acetic acid adsorbed on fluorinated anatase TiO2(101), with 5.2 terminal F and 5.2 bridging F per nm², molecularly adsorbed at 0.86 per nm² / ωB97M-V//r²SCAN+rVV10 (remark: not checked against measurements) / adsorption energy (negative if bound) -0.63 eV
HfCl4 adsorbed on α-Al2O3(1-102) fluorinated to 8.2 terminal (μ1) F and 8.2 bridging F per nm², molecularly adsorbed at 0.82 per nm² / HSE06-D3//r²SCAN+rVV10 (remark: not checked against measurements; partly dissociated, with a bond stretched by over 18%; the surface is metastable, as it has a lower form; at best metastable, as a reacted form is lower in r2SCAN+rVV10; a bond of the surface opens) / adsorption energy (negative if bound) -1.86 eV
C2H4 adsorbed on Ni(111) / optB88-vdW//rev-vdW-DF2 (remark: the same calculation in rev-vdW-DF2 missed its lab check) / adsorption energy E_ads (negative = bound) -1.01 eV / ΔEf [CH4(g)/H2(g) reference] 1.30 eV
CH2CCHCCH adsorbed on the Ni/Si termination of NiSi(111) / r²SCAN+rVV10//rev-vdW-DF2 (remark: the same calculation in rev-vdW-DF2 missed its lab check) / adsorption energy E_ads (negative = bound) -4.87 eV / ΔEf [CH4(g)/H2(g) reference] 5.47 eV
hexafluoroacetylacetone (enol) adsorbed on diamond(100)-(2×1), with one H on each dimer atom, molecularly adsorbed at 0.99 per nm² / HSE06-D3//r²SCAN+rVV10 (remark: not checked against measurements) / adsorption energy (negative if bound) -0.43 eV
MgCp2 adsorbed on amorphous SiO2 with 4.1 Si-CH3 per nm², molecularly adsorbed at 0.69 per nm² / r²SCAN+rVV10 (remark: not checked against measurements; one small patch, and a learned potential made the glass) / adsorption energy (negative if bound) -0.51 eV
BuPO3H2 adsorbed on TiN(111), with a full layer of O in the places of the next N, and H on one O in three, molecularly adsorbed at 0.62 per nm² / rev-vdW-DF2 (remark: not checked against measurements; an idealized termination) / adsorption energy (negative if bound) -1.51 eV
WCl4 adsorbed on W(110) / optB88-vdW//rev-vdW-DF2 (remark: the same calculation in rev-vdW-DF2 missed its lab check) / adsorption energy E_ads (negative = bound) -5.30 eV / energy of formation from W(s), HCl(g) and H2(g) -5.46 eV
HCN adsorbate on Ru(10-11) / rev-vdW-DF2 (remark: this method missed its lab check) / adsorption energy E_ads (negative = bound) -2.44 eV / formation energy referenced to gas-phase CH4, NH3 and H2 0.77 eV
N2 adsorbed on Mo(110) already carrying 10.7 F adatoms per square nanometre, 1.12 nm² of surface per periodic cell / RPBE//rev-vdW-DF2 (remark: the same calculation in rev-vdW-DF2 missed its lab check on clean surfaces; the layer rearranges into a higher form than its reference, and a lower one may exist; the layer has a lower arrangement that the search missed) / adsorption energy E_ads (negative = bound) -0.22 eV / adsorption energy difference from the bare surface (positive if weaker) 0.55 eV
IrH(PF3)4 adsorbed on Ir(111) already carrying 5.0 P adatoms per square nanometre, 1.61 nm² of surface per periodic cell / r²SCAN+rVV10//rev-vdW-DF2 (remark: the same calculation in rev-vdW-DF2 missed its lab check on clean surfaces) / adsorption energy E_ads (negative = bound) -0.78 eV
MeOH adsorbed on bare bixbyite Y2O3(111), molecularly adsorbed at 0.52 per nm² / HSE06-D3//r²SCAN+rVV10 (remark: at best metastable, as a reacted form is lower in r2SCAN+rVV10) / adsorption energy (negative if bound) -1.12 eV
atomic H adsorbed on Si(100)-(2×1), with one H on each dimer atom, coverage 0.85 per nm² / RPBE-D3//r²SCAN+rVV10 (remark: not checked against measurements; a bond of the surface opens) / adsorption energy (negative if bound) -1.30 eV / adsorption energy per half H2 molecule consumed, free H2 as reference 0.99 eV
Al(CH3CH(CH2)CH3)2Cl adsorbed on the Al/Sc-terminated Al3Sc(111) surface / RPBE//rev-vdW-DF2 (remark: the same calculation in rev-vdW-DF2 missed its lab check) / adsorption energy E_ads (negative = bound) -0.29 eV / ΔEf [Al(s), CH4(g), HCl(g), H2(g) reference] 4.95 eV
atomic hydrogen on an unsupported WS2 monolayer, adsorbate surface density 0.72 × 10¹⁸ m⁻² / RPBE-D3//r²SCAN+rVV10 (remark: not checked against measurements) / adsorption energy (negative if bound) -0.45 eV / adsorption energy per half H2 molecule consumed, free H2 as reference 1.84 eV
tricarbonyl(1,3-cyclohexadiene)ruthenium adsorbed on bare Cu2O(111), molecularly adsorbed at 0.81 per nm² / ωB97M-V//r²SCAN+rVV10 (remark: not checked against measurements; a bond of the surface opens) / adsorption energy (negative if bound) -1.57 eV
CO adsorbed on the Al/Co termination of CoAl(110) / optB88-vdW//rev-vdW-DF2 (remark: the same calculation in rev-vdW-DF2 missed its lab check) / adsorption energy E_ads (negative = bound) -2.23 eV / formation energy referenced to gas-phase CH4, H2O and H2 0.40 eV
monatomic chlorine adsorbed on the (110) facet of NiAl terminated by both Al and Ni after uptake of 8.5 oxygen adatoms per square nanometer, 0.94 nm² of surface per periodic cell / RPBE//rev-vdW-DF2 (remark: the same calculation in rev-vdW-DF2 missed its lab check on clean surfaces; the surface itself rearranges; the layer rearranges into a higher form than its reference, and a lower one may exist) / adsorption energy E_ads (negative = bound) -2.59 eV / adsorption energy difference from the bare surface (positive if weaker) 0.18 eV
XeF2 adsorbed on 4H-SiC(0001) with monolayer H termination of the top Si atoms, molecularly adsorbed at 1.02 per nm² / RPBE-D3//r²SCAN+rVV10 (remark: not checked against measurements; at best metastable, as a reacted form is lower in r2SCAN+rVV10) / adsorption energy (negative if bound) -0.19 eV
Al(CH3CH(CH2)CH3)Cl2 adsorbed on Al-terminated RuAl(100) / RPBE//rev-vdW-DF2 (remark: the same calculation in rev-vdW-DF2 missed its lab check) / adsorption energy E_ads (negative = bound) -1.20 eV / ΔEf [Al(s), CH4(g), HCl(g), H2(g) reference] -0.14 eV
HexSH adsorbed on bare Cu(111), molecularly adsorbed at 0.67 per nm² / vdW-DF2 (remark: the same calculation in r2SCAN+rVV10 missed its lab check) / adsorption energy (negative if bound) -0.77 eV
CO adsorbed on bare monoclinic HfO2(-111), coverage 0.76 per nm², intact / r²SCAN+rVV10 / adsorption energy (negative if bound) -0.62 eV
HfCl4 adsorbed on bare Ti(0001), coverage 0.84 per nm², intact / rev-vdW-DF2 (remark: the same calculation in r2SCAN+rVV10 missed its lab check; the program warned about an electronic state; may include a change of the slab's magnetic state; at best metastable, as a reacted form is lower in r2SCAN+rVV10) / adsorption energy (negative if bound) -4.41 eV
dicobalt hexacarbonyl tert-butylacetylene adsorbed on bare Co(0001), molecularly adsorbed at 0.68 per nm² / r²SCAN+rVV10 (remark: this method missed its lab check) / adsorption energy (negative if bound) -4.58 eV